First-principles data

r2SCAN-D4//ωB97X-D3(BJ) gives the gas-phase ion-pair formation e⁻ + GeH3(SiMe3) → GeH2(SiMe3)⁺ + H⁻ + e⁻ (remark: not checked against measurements) a 0 K thermochemical threshold energy of 9.69 eV.

PBE0-D3(BJ)//ωB97X-D3(BJ) gives the gas-phase ion-pair dissociation e⁻ + RhCl(OH) → Rh(OH)⁺ + Cl⁻ + e⁻ (remark: not checked against measurements; a ground state's spin is unsure) a 0 K thermochemical threshold energy of 8.34 eV.

ωB97M-V//ωB97X-D3(BJ) predicts that the gas-phase dissociative electron attachment e⁻ + InCl2(dmae) → InCl(dmae) + Cl⁻ (dmae: 2-dimethylaminoethoxo) (remark: not checked against measurements) has a 0 K thermochemical threshold energy of 0.50 eV.

B2GP-PLYP-D3(BJ)//ωB97X-D3(BJ) gives the gas-phase ion-pair dissociation e⁻ + GeH$_2$(OH) → GeH(OH)⁺ + H⁻ + e⁻ (remark: not checked against measurements) a 0 K thermochemical threshold energy of 10.21 eV.

PBE0-D3(BJ)//ωB97X-D3(BJ) predicts that the gas-phase dissociative electron attachment e⁻ + Te(SiH3)2 → Te(SiH3) + SiH3⁻ (remark: not checked against measurements) has a 0 K thermochemical threshold energy of 1.36 eV.

PBE0-D3(BJ)//ωB97X-D3(BJ) gives the gas-phase dissociative ionization e⁻ + Ni(dmamp)2 → Ni(dmamp)⁺ + dmamp + 2 e⁻ (dmamp: 1-dimethylamino-2-methyl-2-propoxo) (remark: not checked against measurements) a 0 K thermochemical threshold energy of 10.46 eV.

B2GP-PLYP-D3(BJ)//ωB97X-D3(BJ) gives the gas-phase ion-pair dissociation e⁻ + SiH$_2$(PH$_3$) → SiH(PH$_3$)⁺ + H⁻ + e⁻ (remark: not checked against measurements) a 0 K thermochemical threshold energy of 9.44 eV.

CCSD(T)//ωB97X-D3(BJ) gives the electron-attachment-induced fragmentation of vapor-phase RhI$_3$ into RhI$_2$⁻ and neutral I (remark: not checked against measurements; some of this molecule's thresholds have a large triples correction; includes a large, rough spin-orbit shift; a ground state's spin is unsure) a 0 K thermochemical threshold energy of -1.83 eV.